short-circuited WN(0001)/GaN(0001)/WN(0001) capacitor with a wurtzite film and N-terminated electrodes, 8 cation planes thick, NiAs-type WN strained to fit the film, abrupt single-domain model, at the interface that the polarization points toward by r2SCAN+rVV10 (remark: not checked against measurements; an electrode reconstructed) -> interfacial Ga–N contact density (Ga in the film, N in the electrode) 11.4 per nm², shortest Ga(film)–N(electrode) distance 2.03 Å, average Ga(film)–N(electrode) bond length 2.04 Å, interfacial Ga–W contact density (Ga in the film, W in the electrode) 11.4 per nm², shortest Ga(film)–W(electrode) distance 3.26 Å, average Ga(film)–W(electrode) bond length 3.27 Å